First-principles data

We ran PW91 on CsCl-type NaI and found that its orientationally averaged effective hole mass (harmonic average) is 0.765 m0. We ran r2SCAN meta-GGA on ZnCd2F2Br4 (#123) (remark: doubtful) and found that its orientationally averaged effective hole mass (harmonic average) is 1.228 m0. We ran DFT (PBE) on a sheet of WSeS and found that its orientationally averaged effective hole mass (harmonic average) is 0.442 m0. When Bi2GaInS6 (#187) (uniaxial [0001] strain of +1.5%) is calculated with DFT (PBEsol) (remark: doubtful: the gap is so narrow that the bands may be inverted), the orientationally averaged effective hole mass (harmonic average) is 0.655 m0. When InGa2N3 (#119) (+2% strain along the [001] axis, no transverse cell relaxation) is calculated with DFT (PBEsol), the orientationally averaged effective hole mass (harmonic average) is 0.179 m0, the elastic strain energy is 3.513 meV/atom and the stress along the uniaxial loading direction (positive for tension) is 4.644 GPa. When Cs6CuAgO2 (#187) (under biaxial strain of -1% in the (0001) plane) is calculated with DFT (PBEsol) (remark: doubtful), the orientationally averaged effective hole mass (harmonic average) is 1.183 m0. We ran MS2 on Al3PAs2 (#156) and found that its orientationally averaged effective hole mass (harmonic average) is 0.320 m0. When Ga8P5As3 (#6) is calculated with DFT (PBE), the orientationally averaged effective hole mass (harmonic average) is 0.166 m0.